Computed values

initially adsorbate-free β-Ga$_{2}$O$_{3}$(010) surface in a rearranged configuration, with O atoms replaced at an areal density of 7.3 nm⁻², each by 2 Cl, removal of one surface atom as GaCl3(g), 1.37 nm² supercell by rev-vdW-DF2//r2SCAN+rVV10 (remark: not checked against measurements; a rebuilt layer, which a real surface needn't reach; an upper bound) → lowest removal energy found among the sites, with any ligands supplied by the surface 0.93 eV
initially bare (110)-oriented rutile TiO$_{2}$ after replacement of 2.6 × 10¹⁴ O atoms/cm² with 2 F per atom removed, removal of one surface atom as TiF4(g), 1.15 nm² supercell by rev-vdW-DF2//r2SCAN+rVV10 (remark: not checked against measurements; an upper bound; sensitive to the slab's thickness) → lowest removal energy found among the sites, with any ligands supplied by the surface 4.14 eV